* copper (Cu) (Fm-3m), freestanding 0.72-nm-thick (100)-oriented thin film, slab of 4 atomic layers, ordered H adlayer (7.8 atoms/nm²) on the top surface, 300 K, transport along [011], projected onto atomic spheres: DFT-r2SCAN share of the ballistic conductance (on the adsorbed H) 1.9 %, share of the ballistic conductance (layer 1 from the top) 25.9 %, share of the ballistic conductance (layer 2 from the top) 24.5 %, share of the ballistic conductance (layer 3 from the top) 23.6 %, share of the ballistic conductance (layer 4 from the top) 24.1 %
* α-alumina, Bi-on-Al substitution, q = -2: DFT-r2SCAN (remark: such values missed their lab check) initial-state O 1s binding-energy shift from the perfect crystal (mean over 3 atoms 2.2 Å from the defect's centre) -1.09 eV, initial-state O 1s binding-energy shift from the perfect crystal (mean over 3 atoms 2.8 Å from the defect's centre) -1.73 eV, initial-state O 1s binding-energy shift from the perfect crystal (mean over 3 atoms 3.0 Å from the defect's centre) -0.76 eV, initial-state O 1s binding-energy shift from the perfect crystal (one atom 4.2 Å from the defect's centre) -0.98 eV
* boron nitride (BN) (F-43m), Sc substituting for B at an intrinsic stacking fault (ISF) on (111), in the q = 0 charge state: DFT-r2SCAN Bader charge of Sc (on the site nearest the fault plane) 1.80 e, distance from Sc to its nearest atom (on the site nearest the fault plane) 1.893 Å, Bader charge of Sc (far from the fault) 1.77 e, distance from Sc to its nearest atom (far from the fault) 1.879 Å, relaxation volume (far from the fault) 13.6 Å³
* otherwise H-passivated C(111) diamond surface, reaction C2H4(g) → C2H4* (addition to dangling bonds; one C atom bonds to the bare site) at a bare C atom, H adsorbed on a neighbouring C atom, 0.88 nm² slab cell: r2SCAN+rVV10 (remark: not checked against measurements) adsorption energy before reaction (negative if bound) -0.19 eV, reaction energy (from the separated reactants to the product) -0.63 eV
* gas-phase reaction Zn(acac)2 + HF → ZnF(acac) + Hacac, acac: acetylacetonato: transition-state theory on r2SCAN-D4//PBE0-D3(BJ) (remark: not checked against measurements; the saddle lies below the separated products; the barrier from the reactants' complex may be much higher) log10 of the rate per molecule in s⁻¹ under 100 Pa of the co-reactant (200 °C) 3.5, log10 of the rate per molecule in s⁻¹ under 100 Pa of the co-reactant (300 °C) 3.4, log10 of the rate per molecule in s⁻¹ under 100 Pa of the co-reactant (400 °C) 3.4
* Ru (0001), bare, reaction Hf(NMe2)4 → Hf(NMe2)3* + NMe2* (Hf(NMe2)4 = tetrakis(dimethylamido)hafnium) at a full inhibitor layer of benzaldehyde (bound by benzaldehyde → C7H5O* + ½ H2; 2.5 per nm²), 1.57 nm² of surface per supercell: optB88-vdW//r2SCAN+rVV10 (remark: not checked against measurements; the inhibitors move aside, over an unknown barrier) reaction energy (from the separated reactants to the adsorbed products) 0.02 eV
* titanium disilicide (TiSi2) (Fddd), 0.2 at.% excess Ti, axis setting a < b < c: RPBE + dilute-defect thermodynamics (remark: the same calculation in r2SCAN missed its lab check on diffusion in compounds) effective activation energy at 300 °C of diffusion by the Si vacancy, formation plus migration (along c) 2.23 eV, effective activation energy at 300 °C of diffusion by the Ti vacancy, formation plus migration (along c) 7.41 eV, effective activation energy at 300 °C of diffusion by the Si interstitial, formation plus migration (along c) 3.40 eV, effective activation energy at 300 °C of diffusion by the Ti interstitial, formation plus migration (along c) 3.12 eV
* CH3NH* → CH2NH* + H* on Mo(110): optB88-vdW//rev-vdW-DF2 (remark: not checked against measurements) reaction energy (each species adsorbed separately) -0.50 eV
* isolated Ir adatom on Ir(111) with 0.25 ML of Ge substituted into the surface layer: r2SCAN+rVV10 (remark: this method missed its lab check on metal adatoms; the adatom is metastable, as it's lower once it enters or rearranges the surface; the adatom is partly embedded, or the surface buckles under it; the added element's arrangement is assumed) adsorption energy from the free atom (negative if bound) -5.596 eV
* gas-phase reaction Hf(NMe2) → Hf + NMe2: CCSD(T)//PBE0-D3(BJ) (remark: not checked against measurements; spin-orbit coupling is treated only roughly) bond dissociation enthalpy at 298 K 353.9 kJ/mol
* the reaction 11 Al(C2H5)3(g) + [RuCl4]2(g) → Ru2Al3(s) + 8 Al(C2H5)2Cl(g) + 17/2 C2H4(g) + 17/2 C2H6(g): r2SCAN+rVV10//rev-vdW-DF2 (remark: this method missed its lab check, putting depositions too far uphill) electronic reaction energy -14.77 eV, reaction free energy with each gas at 1 bar (200 °C) -23.04 eV, reaction free energy with each gas at 1 bar (300 °C) -24.68 eV, reaction free energy with each gas at 1 bar (400 °C) -26.26 eV
* H-covered pseudomorphic Si0.5Ge0.5(001)-2×1 with the in-plane lattice of Si, film strain −2.0%, reaction SiH2(g) + H* → SiH3* (insertion in a surface bond) at a surface Si atom, slab model with a 2.36 nm² lateral cell: rev-vdW-DF2//r2SCAN+rVV10 (remark: not checked against measurements; a structure isn't fully relaxed; one random arrangement of the alloy) reaction energy (from the separated reactants to the product) -2.76 eV